Cu3Sn [P6_3/mmc], Hf_Cu, 1 in 18 | optB88-vdW (remark: doubtful: it includes the strain energy of another functional's geometry) | substitution energy: 0.10 eV
Ru4NiGe5 [C2/m] | r2SCAN+rVV10 (remark: doubtful: it includes the strain energy of another functional's geometry) | enthalpy of formation: -0.13 eV per atom
Hf4SnSe9Te [Cm], freestanding sheet, 2 layers | HSE06+D3 | nearest-neighbor distance averaged over all atoms: 2.667 Å | thickness between the outermost atoms: 9.979 Å | average spacing between adjacent layers: 6.478 Å
Ba2ScZrO6 [Fm-3m], Mo_Zr, 1 in 4 | MS0 | total spin magnetic moment of the cell: 0.003 μ_B | largest atomic spin magnetic moment: 0.000 μ_B
In4GaAlN6 [P3], neutral N_i, 36-atom cell, from the pure elements | MACE-MPA-0 (machine-learned potential) | defect formation enthalpy ΔH_f: 2.46 eV
Sc4RuCu2Zn [R-3m], neutral V_Ru, 32-atom cell, from the pure elements | GGA-PBEsol | defect formation enthalpy ΔH_f: 1.89 eV
Hf3IrAu2Al3 [P-62m] | GGA-PBEsol | enthalpy of formation: -0.75 eV per atom
Sc3InAl4N8 [Cm], neutral In_Sc (site 3 of 3), 32-atom cell, from the pure elements | r2SCAN+rVV10 (remark: doubtful: it includes the strain energy of another functional's geometry) | defect formation enthalpy ΔH_f: 4.89 eV
NiIn6Bi2 [P-62m], (10-10) surface, 13.8 Å film | GGA-PBEsol | vacuum work function: 4.19 eV
CsSnSbBr6 [P312], (11-20) surface, 7.4 Å film | r²SCAN | electron affinity: 3.53 eV
ScNiGa4 [P2_1/m], In_Ga (2-fold site), 1 in 16 | r²SCAN | density of states within about 0.4 eV of the Fermi energy: 0.284 states/eV per atom
Ba3Pd2Cu2 [C2/m] | HSE (remark: doubtful: it includes the strain energy of another functional's geometry) | enthalpy of formation: -0.38 eV per atom
MnZnF4 [Pnc2], neutral Zn-on-Mn antisite, 24-atom cell | HSE (remark: not the ground state) | average outward relaxation of the first-neighbor shell around the defect: -0.058 Å | maximum displacement of a host atom from its unrelaxed position: 0.082 Å
NaCaVO4 [Cmcm], Zr_V, 1 in 4 | GGA-PBEsol | substitution energy: 1.84 eV
VRh3 [P6_3/mmc], (0001) surface, 6.4 Å film | HSE12 (remark: doubtful: it includes the strain energy of another functional's geometry) | specific surface energy: 2.60 J/m2
RhAg2Zn3 [P4/mmm] | r²SCAN | compression modulus: 121 GPa